At the r2SCAN+rVV10 level, the reaction O-H* + O-SiH3* → (O)2SiH2* + H2 (later ligand exchange; following O-H* + SiH3(NiPr2) → O-SiH3* + HNiPr2; the grafted Si is bonded to one O of the surface) on α-cristobalite SiO2(101) with 4.9 single silanols per nm² (1.63 nm² cell) (remark: charges from the smooth valence density) shows a transition-state Bader charge of the reacting oxygen atom of -1.53 e and a transition-state Bader charge of the reacting silicon atom of 2.90 e.